SOGGA predicts that Mg₃CdO₄ (P4/nmm, No. 129) has a volume of 10.5 Å³ per atom.
r²SCAN predicts that KSbF₆ (potassium hexafluoroantimonate) (R-3, No. 148) (remark: doubtful: two programs disagree under PBEsol) has a volume of 14.9 Å³ per atom.